DFT results

Crystal  Space group  Case  Theory  Result  experiment
tetragonal manganese aluminum germanide Mn$_2$AlGe  #107  -  PET-OMat-S (machine-learned potential)  minimum optical phonon frequency ω$_{min}$ at the Γ point (imaginary modes negative) 104.9 cm^-1  -
rhombohedral intermetallic Ti$_2$V$_3$Cu  #166  -  PBEsol  minimum optical phonon frequency ω$_{min}$ at the Γ point (imaginary modes negative) 115.7 cm^-1  -
rhombohedral CdSe$_2$Te$_2$Zn$_3$  #160  -  PET-OMat-S (machine-learned potential)  minimum optical phonon frequency ω$_{min}$ at the Γ point (imaginary modes negative) 27.70 cm^-1  -
anatase-type O$_2$Zr  -  +1.2% biaxial strain in the (110) plane  r2SCAN  minimum optical phonon frequency ω$_{min}$ at the Γ point (imaginary modes negative) 125.4 cm^-1; direction-averaged lattice contribution to the thermal conductivity at room temperature 14.32 W/m·K; lattice contribution to the thermal conductivity normal to the c axis at room temperature 17.05 W/m·K; lattice thermal conductivity parallel to c (300 K) 8.859 W/m·K; average κ$_L$ at room temperature (isotopically pure) 14.47 W/m·K  unstrained O2Zr (phase not stated): thermal conductivity = 2 W/(m K) (273 to 1473 K), thermal conductivity = 2 W/(m K) (ceramic, stabilised)